Calculated properties

With rev-vdW-DF2, we obtain for a film with its surfaces parallel to the (110) planes of TiIrO₄ (about 9 Å thick ({100} on the underlying tetragonal axes)) a density of states within about 0.2 eV of the Fermi energy of 0.510 states/eV per atom.

Calculations on tetragonal Ta₄Nb₅ in I4/mmm with r2SCAN meta-GGA yield a density of states within about 0.2 eV of the Fermi energy of 1.364 states/eV per atom.

Calculations on monoclinic SrY₃Au₄Al₄ in Pm with DFT (PBEsol) yield a cell volume per atom of 20.9 Å³/atom.

Calculations on Si substituting for P (site 3 of 3) in Al4NP3 in R3m (1 in 12) with r2SCAN meta-GGA (remark: doubtful: the moment doesn't fit the electron count, so bands are partly filled on this k-mesh) yield a M_tot per cell of 0.556 μ_B and a maximum spin magnetic moment on a single atom of 0.153 μ_B.